Simulation summary

crystal	symmetry	system	theory	remark	result
amorphous In-Ga-Zn oxide (In:Ga:Zn = 4:1:1)	-	O atom (bonded to 3 In and 1 Zn; 3.38 Å from the defect) at interstitial H (charge -1; as H on metal; nearest metals Ga at 1.6 Å, In at 2.0 Å, In at 3.1 Å, In at 3.3 Å and In at 3.4 Å)	LAK on r²SCAN geometries	such values missed their lab check; a learned potential made the glass; usually not the lowest form at this charge; includes a lasting rearrangement of the glass	¹⁷O quadrupolar coupling constant C_Q -2.22 MHz
baddeleyite-type HfO2	-	tantalum–indium defect pair (Ta(Hf)–In(Hf)), charge -1, spin 1/2, about C1 symmetry, nucleus: O with 1 Ta at 2.02 Å and 2 Hf at 2.07 to 2.12 Å, 2.02 Å from the atom with the most spin	r²SCAN on HSE06 geometries	in a test radical the isotropic part was over 25% off the all-electron value	isotropic ¹⁷O HFCC 0.67 MHz; electron–nuclear dipolar coupling constant T for ¹⁷O (A∥ = A_iso + 2T) -2.66 MHz
Si vacancy with added 2 H near the interface of SiO2 on the polar faces of 4H-SiC	-	0.7 Å into the 4H-SiC from interface 1, the Si face, (0001), of 4H-SiC against SiO2	r2SCAN	one site in one model; the defect moves or rebonds away from this site; includes a wider rearrangement of the stack; not checked against measurements	binding energy (positive if bound) relative to 2 free H atoms (Fermi level at mid-gap of 4H-SiC) 7.40 eV
clean MgO(100)	-	C atom (bonded to 3 H and C; one of 6 alike) of intact adsorbed SiH2(NHtBu)2, coverage 0.71 per nm²	PBEsol ΔSCF on r²SCAN+rVV10 geometries	its lab check passed, but had no case like this	binding energy E_b of the carbon 1s level with respect to the vacuum level of the surface without adsorbates (calibrated to one measured line) 289.32 eV
In-Ga-O in the amorphous phase (In:Ga at. ratio 2:1)	-	O atom (bonded to 4 In; 3.81 Å from the defect) at an O vacancy holding one H (charge +1; as H on metal; the missing O was bonded to 2 In and 1 Ga; nearest metals Ga at 1.9 Å, In at 2.3 Å, In at 2.6 Å, In at 3.2 Å and In at 3.4 Å)	r2SCAN	not checked against measurements; a learned potential made the glass; without the cell's charged background, about 0.2 eV higher per unit of positive charge; with the core hole its sign may differ	O 1s XPS binding energy shift (initial-state approximation) referenced to the mean of all O sites in the defect-free film 0.08 eV; O 1s binding energy shift in the initial-state approximation, relative to the same atom without the defect 0.03 eV
gas-phase dissociative electron attachment e⁻ + Ru(CO)4(NCMe) → Ru(CO)3(NCMe)⁻ (rearranged) + CO	-	NCMe: acetonitrile	B2GP-PLYP-D3(BJ)//ωB97X-D3(BJ)	not checked against measurements	thermochemical threshold E_th(0 K) 0.11 eV
amorphous In-Ga-Zn-O (In:Ga:Zn = 2:3:1)	-	O atom (bonded to 1 In, 1 Ga and 2 Zn; 2.67 Å from the defect) at interstitial H (charge -1; as H on metal; nearest metals In at 1.7 Å, Zn at 2.7 Å, Zn at 2.9 Å, Ga at 3.3 Å and Ga at 3.8 Å)	LAK on r²SCAN geometries	such values missed their lab check; a learned potential made the glass; usually not the lowest form at this charge; includes a lasting rearrangement of the glass	¹⁷O quadrupolar coupling constant C_Q -1.50 MHz
outward diffusion of B at the Si/Ti-terminated C54-TiSi2(131) surface	-	axes a < b < c, 1.4 B atoms/nm², from its most stable site up to 2.15 Å deep to that on the surface	RPBE + harmonic transition-state theory on rescaled rev-vdW-DF2 geometries and vibrations	not checked against measurements; the saddle leads to a state with a displaced host atom	log₁₀(k/s⁻¹) at 200 °C 5.3; log₁₀(k/s⁻¹) at 300 °C 6.6; log₁₀(k/s⁻¹) at 400 °C 7.6
monoclinic ZrO2	P21/c	Co on Zr's site, charge +1, spin 2, about C1 symmetry, nucleus: O with 1 Co at 1.94 Å and 3 Zr at 2.23 to 2.35 Å, 1.94 Å from the atom with the most spin	HSE06	a lower, rearranged state exists; the ground state is unsure	smallest-magnitude principal value of the ¹⁷O hyperfine tensor -0.13 MHz; principal component of A(¹⁷O) with the second-largest magnitude -4.88 MHz; principal component of A(¹⁷O) with the largest absolute value -6.29 MHz; core-polarisation term of the isotropic ¹⁷O HFCC 0.51 MHz
Si	No. 227	magnesium interstitial at the 90° Shockley partial, Burgers vector 1/6⟨112⟩, line along ⟨110⟩, glide plane (111), core structure: glide set, with the single-period reconstruction, one defect per 15.4 Å of line	HSE06 on r²SCAN geometries	not checked against measurements	equilibrium charge state q at the dislocation core for E_F = E_VBM + E_g/2 1 e; thermodynamically stable defect charge state in bulk, midgap Fermi level 2 e; ε(+2/+1) − E_VBM,bulk at the core 0.44 eV; +2/+1 charge-state transition energy in the bulk crystal, away from the dislocation, referenced to the bulk valence band edge 0.92 eV
clean Cu(100)	-	C atom (bonded to O and 2 C, and to Cu of the surface; C-O 1.32 Å, C-C 1.39 to 1.52 Å, C-surface Cu 2.28 Å) of intact adsorbed hexafluoroacetylacetone (enol), coverage 0.99 per nm²	RPBE ΔSCF on r²SCAN+rVV10 geometries	its lab check passed, but had no case like this	binding energy of the C 1s photoemission line (zero at the Fermi level, calibrated using one measured line) 285.65 eV
NiAl	No. 221	Si randomly substituted for Al, 25.0 per 100 lattice sites, or 50% of the Al sites	r²SCAN on PBEsol geometries	-	N(E_F) 0.25 states/(eV atom)
gas-phase dissociative ionization e⁻ + YCl2(NHtBu) → YCl(NHtBu) + Cl⁺ + 2 e⁻	-	-	B2GP-PLYP-D3(BJ)//ωB97X-D3(BJ)	not checked against measurements	thermochemical threshold E_th(0 K) 18.24 eV
substitutional gallium on an tantalum site in a-TaB2	-	mean over sites	RPBE on r²SCAN geometries	not checked against measurements; a learned potential made the glass	substitutional defect formation energy (bulk Ga and bulk Ta reservoirs) 2.74 eV
elementary step HCOOH* → HCO* + OH* over Ru(10-15) in the presence of 8.9 preadsorbed CO species per nm²	-	1.35 nm² cell	rev-vdW-DF2	this method missed its lab check on clean surfaces' barriers; the barrier may be too high, as the path starts above the reactants' lowest state; the layer rearranges into a higher form than its reference, and a lower one may exist; the search may have missed a lower arrangement of the layer	E_TS(covered) − E_TS(clean), both relative to the gas phase 1.03 eV
amorphous Ga-Zn oxide (Ga:Zn = 5:1)	-	O atom (bonded to 3 Ga; 3.16 Å from the defect) at an O vacancy (charge +2; the missing O was bonded to 2 Ga and 1 Zn; nearest metals Ga at 1.6 Å, Ga at 2.4 Å, Zn at 2.8 Å, Ga at 3.4 Å and Ga at 3.6 Å)	HSE06 on r²SCAN geometries	such values missed their lab check; a learned potential made the glass	¹⁷O quadrupolar coupling constant C_Q 5.92 MHz